First-principles data

Within LDA, monoclinic Zn<sub>2</sub>MgO<sub>3</sub> (Cm, monoclinic) (biaxial ε<sub>∥</sub> = +1.6%, (001) plane) is found to have a half-trace of the in-plane stress tensor (compression negative) of 3.247 GPa. monoclinic Sn<sub>2</sub>Sb<sub>2</sub>Se<sub>5</sub> (Cm, monoclinic) (biaxial ε<sub>∥</sub> = +1.6%, (001) plane) was studied in PBEsol, where its half-trace of the in-plane stress tensor (compression negative) equals 1.464 GPa. Within GFN1-xTB (tight binding), rhombohedral Ga<sub>3</sub>InO<sub>6</sub> (R3, rhombohedral) (biaxial ε<sub>∥</sub> = +1.2%, (0001) plane) is found to have a half-trace of the in-plane stress tensor (compression negative) of 3.061 GPa. Hf3ZrO8 (Pmm2) (+3% biaxial strain in the (010) plane, other dimensions held) was studied in PBEsol, where its half-trace of the in-plane stress tensor (compression negative) equals 10.12 GPa. Within PBE, beta-germanium telluride (biaxial ε<sub>∥</sub> = +1.5%, (001) plane) is found to have a half-trace of the in-plane stress tensor (compression negative) of 1.964 GPa. pyrochlore lanthanum dititanate (+3% biaxial strain in (110), no Poisson relaxation) was studied in r2SCAN, where its half-trace of the in-plane stress tensor (compression negative) equals 11.38 GPa. Within r2SCAN, Ba2SrHfTi2O9 (Cmmm) (+2% biaxial strain in the (001) plane) is found to have a half-trace of the in-plane stress tensor (compression negative) of 6.655 GPa. monoclinic Ge<sub>4</sub>STe<sub>3</sub> (Pm, monoclinic) (biaxial ε<sub>∥</sub> = +4.5%, (010) plane) was studied in LDA, where its half-trace of the in-plane stress tensor (compression negative) equals 2.422 GPa.